Simulation summary

1. tetragonal CaAuAg3 in I4mm: DFT (r2SCAN) heat of formation -0.27 eV/atom
2. In2BiSbS2 in Cm: vdW-DF3-opt1 heat of formation -0.37 eV/atom
3. rhombohedral In2BAlAs4 in R3m: DFT-PBEsol heat of formation 0.02 eV/atom
4. rhombohedral Zn3GaAlSe6 in R3m: MACE-MPA-0 (machine-learned potential) heat of formation -0.66 eV/atom
5. orthorhombic TiWN in Imma: DFT-PBEsol heat of formation -0.90 eV/atom
6. rhombohedral In4BP5 in R3m: DFT (LDA) heat of formation 0.01 eV/atom
7. tetragonal Ti2Mo2Cu in I4/mmm: vdW-DF2 (remark: doubtful: it includes the strain energy of another functional's geometry) heat of formation -0.08 eV/atom
8. orthorhombic ordered Mg0.2Cd0.8Te in Imm2: BEEF-vdW heat of formation -0.54 eV/atom
9. tetragonal TiNb2Ru5Al2 in P4/mmm: DFT (r2SCAN) heat of formation -0.64 eV/atom
10. rhombohedral Na2HfWO6 in R-3: hybrid DFT (HSE06) heat of formation -2.56 eV/atom
11. orthorhombic SnGe2SiO8 in Immm: DFT (r2SCAN) heat of formation -2.06 eV/atom
12. tetragonal Ti3Pd2 in I4/mmm: DFT (r2SCAN) heat of formation -0.42 eV/atom